Calculated properties

## 4H-SiC (P63mc), Hf on C's site, 4H polytype, hexagonal (h) C site, neutral, Hf relaxed off the site, like an interstitial beside a vacancy, averaged over directions
r²SCAN + T-matrix and Boltzmann transport results
remark: this method missed its lab check
concentration of defects at which the phonon thermal conductivity at 300 K falls by 10%: 1.1e+18 cm⁻³
concentration of defects at which the phonon thermal conductivity at 300 K falls by 50%: 1.8e+19 cm⁻³